Simulation summary

1. a single Au adatom on Pt(111) under 1.5% of biaxial compression: r2SCAN+rVV10 (remark: not checked against measurements; the program warned about an electronic state) hopping diffusion barrier in the easiest direction 0.184 eV
2. bixbyite In2O3 [Ia-3], Ga on In's site next to interstitial F, charge 0, spin 1/2, on the In site with 6 O at a mean 2.18 Å, about C1 symmetry, nucleus: In with 1 F at 2.14 Å and 6 O at 2.15 to 2.27 Å, 2.24 Å from the atom with the most spin: PBEsol on HSE06 geometries (remark: the isotropic part lacks core polarization) isotropic ¹¹⁵In hyperfine coupling a -57.2 MHz, axial ¹¹⁵In hyperfine coupling b (A∥ = a + 2b) -0.89 MHz
3. α-cristobalite SiO₂(101) surface with 4.9 single silanols/nm², etch step (*O)3Si(NH2) + HF(g) + H2O(g) → (*O)3SiF + H2O(g) + NH3(g) (HF replacing NH2, with H2O as the proton's relay), 1.63 nm² surface cell: HSE06-D3(BJ)//r2SCAN+rVV10 with a ωB97M-V cluster correction (remark: r2SCAN+rVV10 missed its lab check on barriers; a higher saddle may lie on the way; a proton is already shared or passed in the adsorbed state; other bonds change too) activation barrier (from the adsorbed state) 0.81 eV
4. NH₂/NH-terminated β-Si₃N₄(0001) (6.0 NH₂ nm⁻², 6.0 NH nm⁻²), band of the symmetric stretch of H bonded to two B (one mode per cell) at the reacting site after the step N-H* + B2H6 → N-B2H5* + H2, cell area 1.5 nm²: DFT (PBEsol) (remark: such values missed their lab check in r2SCAN+rVV10; the product may have lower forms) harmonic wavenumber 1997 cm-1